At the r2SCAN+rVV10 level, an isolated slab with 4 metal-atom layers built from bulk antipolar Pbca HfO2 in the (001) orientation (clean slab, indexed to a 10.0 × 5.2 × 5.0 Å bulk cell) (remark: not checked against measurements) shows an interlayer spacing between cation layers 1 and 2 (numbered from the surface, averaged over both faces) of 2.275 angstrom and an interlayer spacing between cation layers 2 and 3 (numbered from the surface, averaged over both faces) of 2.605 angstrom.

At the r2SCAN+rVV10 level, a freestanding (111)-oriented monoclinic Hf0.5Zr0.5O2 (P21/c) thin film with a thickness of 5 cation layers (Hf planes alternating with Zr planes, HF coverage: 4 per 49 Å² cell on each face) (remark: not checked against measurements; sensitive to the arrangement of H) shows a cation interlayer distance d_1,2, counted from the higher-vacuum-level face of 2.829 angstrom, a cation interlayer distance d_2,3, counted from the higher-vacuum-level face of 2.833 angstrom, a cation interlayer distance d_3,4, counted from the higher-vacuum-level face of 2.832 angstrom and a cation interlayer distance d_4,5, counted from the higher-vacuum-level face of 2.833 angstrom.

At the r2SCAN+rVV10 level, a freestanding (-101)-oriented monoclinic ZrO2 (P21/c) thin film with a thickness of 8 cation layers (with 1 × (3 O → 2 N) substitution on each surface per 35 Å² cell) (remark: not checked against measurements) shows an interlayer spacing between cation layers 1 and 2 (numbered from the surface, averaged over both faces) of 1.612 angstrom, an interlayer spacing between cation layers 2 and 3 (numbered from the surface, averaged over both faces) of 1.930 angstrom, an interlayer spacing between cation layers 3 and 4 (numbered from the surface, averaged over both faces) of 2.072 angstrom and an interlayer spacing between cation layers 4 and 5 (numbered from the surface, averaged over both faces) of 1.975 angstrom.